Calculations on an O vacancy with Mg in place of Hf beside it near the interface of amorphous HfO2 on amorphous In2O3 (0.6 Å deep in a-In2O3, measured from interface 1) with HISS (remark: one site in one model; a metastable level in HSE06; the glass itself may hold the carrier; the same calculation in HSE06 missed its lab check) yield a transition level above valence band of amorphous In2O3 (-1/-2) of 2.76 eV.